* InP [F-43m], slip by 1/6[11-2] on (111), in the glide set: LDA on r2SCAN geometries (remark: not checked against measurements) unstable stacking-fault energy, relaxed only along the normal 1166 mJ/m², GSFE at full slip (normal relaxation only) 26.2 mJ/m²
* aluminum nitride (AlN) [P6$_3$mc, hexagonal], γ-line for a rigid shift of 1/3[1$\bar{1}$00] on the (0001) plane, in the glide set, under 3% tensile strain along the plane's normal, counting the work against that constant stress: r2SCAN (remark: not checked against measurements) unstable stacking-fault energy, relaxed only along the normal 2256 mJ/m², fractional slip displacement at the energy maximum, relaxed only along the plane normal 0.5, maximum restoring stress, relaxation along the plane normal only 39.35 GPa, GSFE at full slip (normal relaxation only) 145 mJ/m²
* Ti [P63/mmc], slip by 1/3[2-1-10] on (0001): RPBE on r2SCAN geometries (remark: not checked against measurements) unstable stacking-fault energy, relaxed only along the normal 470 mJ/m²
* trinickel silicide (Ni$_3$Si) [Pm$\bar{3}$m, cubic], γ-line for a rigid shift of 1/2[1$\bar{1}$0] on the (111) plane, between atomic planes 2.00 Å apart: LDA on r2SCAN geometries (remark: not checked against measurements) γ$_{usf}$, relaxed parallel as well as perpendicular to the slip plane 956 mJ/m²
* silicon carbide (SiC) [F$\bar{4}$3m, cubic], γ-line for a rigid shift of 1/2[1$\bar{1}$0] on the (111) plane, in the shuffle set: r2SCAN (remark: not checked against measurements) γ$_{usf}$, relaxed parallel as well as perpendicular to the slip plane 3808 mJ/m², normalized displacement at the GSFE curve maximum, with sideways relaxation also allowed 0.5
* gallium arsenide (GaAs) [F$\bar{4}$3m, cubic], γ-line for a rigid shift of 1/6[11$\bar{2}$] on the (111) plane, in the glide set, under 3% compressive strain along the plane's normal, counting the work against that constant stress: r2SCAN (remark: not checked against measurements) unstable stacking-fault energy, relaxed only along the normal 1458 mJ/m², fractional slip displacement at the energy maximum, relaxed only along the plane normal 0.5, maximum restoring stress, relaxation along the plane normal only 20.54 GPa, GSFE at full slip (normal relaxation only) 72.7 mJ/m²
* zinc sulfide (ZnS) [F$\bar{4}$3m, cubic], γ-line for a rigid shift of 1/2[1$\bar{1}$0] on the (111) plane, in the shuffle set, with 2×10²⁰ free holes per cm³: HSE06 on r2SCAN geometries (remark: not checked against measurements) γ$_{usf}$, relaxed parallel as well as perpendicular to the slip plane 834 mJ/m²
* beryllium oxide (BeO) [P6$_3$mc, hexagonal], γ-line for a rigid shift of 1/3[$\bar{1}$2$\bar{1}$0] on the (10$\bar{1}$0) plane, between atomic planes 0.78 Å apart, between its closer planes: LDA on r2SCAN geometries (remark: not checked against measurements) unstable stacking-fault energy, relaxed only along the normal 3143 mJ/m²
* scandium (Sc) [P6$_3$/mmc, hexagonal], γ-line for a rigid shift of 1/3[$\bar{1}$2$\bar{1}$0] on the (10$\bar{1}$1) plane: r2SCAN (remark: not checked against measurements) unstable stacking-fault energy, relaxed only along the normal 544 mJ/m², fractional slip displacement at the energy maximum, relaxed only along the plane normal 0.5, maximum restoring stress, relaxation along the plane normal only 5.68 GPa
* titanium aluminide (TiAl) [P4/mmm, tetragonal], γ-line for a rigid shift of 1/2[1$\bar{1}$0] on the (111) plane, under 3% compressive strain along the plane's normal, counting the work against that constant stress: PBEsol on r2SCAN geometries (remark: not checked against measurements) unstable stacking-fault energy, relaxed only along the normal 1131 mJ/m²
* IrAl [Pm-3m], slip by [001] on (110), under 2% compressive biaxial strain in the plane: RPBE on r2SCAN geometries (remark: not checked against measurements; the true top may lie between two points) γ$_{usf}$, relaxed parallel as well as perpendicular to the slip plane 598 mJ/m²
* titanium trialuminide (TiAl$_3$) [I4/mmm, tetragonal], slip on (001) with slip vector [010], between atomic planes 2.14 Å apart: RPBE on r2SCAN geometries (remark: not checked against measurements) unstable stacking-fault energy, relaxed only along the normal 1795 mJ/m²
* gallium nitride (GaN) [F$\bar{4}$3m, cubic], γ-line for a rigid shift of 1/2[1$\bar{1}$0] on the (111) plane, in the glide set: LDA on r2SCAN geometries (remark: not checked against measurements) unstable stacking-fault energy, relaxed only along the normal 6843 mJ/m²
* cobalt aluminide (CoAl) [Pm$\bar{3}$m, cubic], slip on (110) with slip vector [001], under 3% compressive strain along the plane's normal, counting the work against that constant stress: PBEsol on r2SCAN geometries (remark: not checked against measurements) unstable stacking-fault energy, relaxed only along the normal 2417 mJ/m²